According to PBE, trigonal Al3PAs2 (space group P3m1) has a calculated widest gap near the Fermi level of 1.398 eV and a calculated gap between filled and empty levels of 1.398 eV.
According to PET-OMat-S (machine-learned potential), Cu replacing Mg (site 2 of 2) in tetragonal ordered MgSn0.5Si0.5N2 (space group I-4) (1 in 8) has a substitution energy of 3.22 eV.
At the rev-vdW-DF2 level, a nanosheet of monoclinic ordered Hf0.5Ti0.5SSe (space group Pm) (2 layers) shows a work function of 5.55 eV.
At the LDA level, N replacing C (site 3 of 5) in trigonal ordered Sn0.2Si0.8C (space group P3m1) (1 in 20) shows a lattice constant a of 3.158 Å, a lattice constant c of 12.95 Å, a mean distance from the doped site to its 4 nearest neighbours of 1.946 Å and a change in volume per atom of -0.470 %.
At the HSE06 level, a nanosheet of rhombohedral SnSb2Te4 (space group R-3m) (1 layer) shows an ionization energy of 5.06 eV.
At the rev-vdW-DF2 level, a nanosheet of orthorhombic Ge2NCl (space group Pmn21) (2 layers) shows an electron affinity of 4.81 eV.
At the PBEsol level, Ta3W3Al2 (space group R32) shows an energy of formation of -0.11 eV/atom.
According to PBEsol, the (010) surface plane of orthorhombic PtCuSn2 (space group Pnnm) (3.5 Å film) has a surface energy of 0.95 J/m2.
At the r2SCAN level, a neutral Si vacancy (site 1 of 4) in monoclinic Si4CGe3 (space group Cm) (32-atom cell) shows a density of states within about 0.4 eV of the Fermi level of 0.172 states/eV per atom.
According to MACE-MPA-0+D3(BJ) (machine-learned potential), tetragonal ordered Ba0.5Sr0.5Hf0.5Zr0.5O3 (space group P4/nmm) has an energy of formation of -3.53 eV/atom.
At the LDA level, Cl replacing O in orthorhombic Ba2OI2 (space group Ibam) (1 in 10) shows a substitution energy of 2.30 eV.
At the r2SCAN level, the (100) surface plane of monoclinic KAgSb2S4 (space group C2) (13.6 Å film) shows a calculated band gap of 1.77 eV.
At the PET-MAD-S 1.6 (machine-learned potential) level, a nanosheet of trigonal vanadium disulfide (space group P-3m1) (1 layer) (remark: doubtful: it includes the strain energy of another functional's geometry) shows an energy of formation of -0.99 eV/atom.
According to HSEsol, TaVO5 (space group P21/m) has a calculated smallest direct gap of 3.315 eV.
At the PBEsol level, a neutral Ge antisite on the Ti site (8-fold site) in hexagonal Ti5Ge3 (space group P63/mcm) (32-atom cell) shows a mean outward shift of the defect site's first shell of neighbours of 0.032 Å and a largest shift of a host atom of 0.097 Å.
At the PBEsol level, a neutral Ti antisite on the Al site (next to 8 Al, 2 Mo and 2 Ti) in orthorhombic Ti3MoAl8 (space group Amm2) (36-atom cell, from the pure elements) shows a defect formation energy of 0.20 eV.